At the r2SCAN level, Ga substituting for C in 3R β-CuCNS (space group R3m) (1 in 8) shows a total spin moment per cell of 0.999 μB and a highest spin moment of any atom of 0.208 μB. At the EAM (force field) level, Au5Cu2Ni2 (space group Imm2) shows a vt (polycrystal) of 1.491 km/s and a Debye temperature derived from elastic moduli of 205.0 K. At the HSE06 level, Al3 As3 Ga2 Sb2(1 0 0) (space group I-4m2) (6.2 Å thin film) shows a computed band-gap energy of 0.50 eV. According to PBEsol, neutral Ni(Al) in intermetallic FeCoNiAl (space group F-43m) (32-atom host supercell, chemical potentials taken from the elemental phases) has an E_form of 1.25 eV. At the HSE06 level, the (100) surface of Na3LiWO5 (space group P-1) (10.4 Å film) shows a computed band-gap energy of 3.57 eV. At the WC level, the (100) surface of ScAu3 (space group Pmmn) (7.2 Å film) shows a near-Fermi-level density of states (DOS, window half-width ≈ 0.2 eV) of 0.357 states/eV per atom. According to r²SCAN+rVV10, the (0 1 0) surface plane of calcium lead telluride CaPb2Te3 (space group Immm) (6.4 Å thin film) has a specific surface energy of 0.32 J m⁻². According to r2SCAN, intermetallic Ba8AuIn2(0 0 1) (space group C2/m) (7.6 Å thin film) has a vacuum work function of 2.50 eV. According to PBEsol, the (010) surface of Cd2HgSe2Te (space group Cm) (4.4 Å film) has an electron affinity (EA) of 3.81 eV. According to r2SCAN, In(Si) in scandium zinc silicide Sc3Zn4Si2 (space group P31m) (on 1 of 6 sublattice sites) has a unit cell dimension a of 6.521 Å, a c of 4.114 Å, a mean dopant–neighbour distance over the 9 closest atoms of 2.805 Å and a change in average atomic volume of 2.569 %. At the PBEsol level, the (1 0 0) surface plane of barium tin germanide BaSn2Ge2 (space group I4/mmm) (7.4 Å thin film) shows a vacuum work function of 3.58 eV. According to SOGGA, Sb(Te) (2-fold site) in gallium telluride Ga2Te3 (space group I41md) (on 1 of 18 sublattice sites) has a total spin moment per cell of 1 μB and a highest spin moment of any atom of 0.297 μB. At the HSE06 level, neutral V(Nb) (site 1 of 2) in tantalum niobium carbide TaNb4C5 (space group R-3m) (40-atom host supercell, chemical potentials taken from the elemental phases) (remark: doubtful: it includes the strain energy of another functional's geometry) shows an E_form of 5.00 eV. At the r2SCAN level, the (1 0 0) surface plane of cesium copper gold bromide Cs2CuAuBr6 (space group I4/mmm) (3.8 Å thin film) shows an E_vac − E_VBM of 5.30 eV. At the HSE06 level, the (0 1 0) surface plane of tungsten chromium oxide WCrO4 (space group Cmmm) (10.0 Å thin film) (remark: not the ground state) shows a vacuum work function of 4.55 eV. According to v2-sregTM, Ir(Rh) in intermetallic NbRhPtPd (space group I-4m2) (x_Ir = 11.1%) has a near-Fermi-level density of states (DOS, window half-width ≈ 0.4 eV) of 0.688 states/eV per atom.